compound; space group; functional; electron effective mass m_n* (density of states) [m0]; N_c at room temperature [per cm³]; energy of the next same-spin conduction band above the lowest conduction band [eV]; energy offset to the CBM of the other spin channel [eV]; hole effective mass m_h* [m0]; m_dh* [m0]
Ca3V2Si3O12; P-1; r2SCAN+U; 6.0; 3.7e+20; 0.00; 1.28; 8.0; 3.5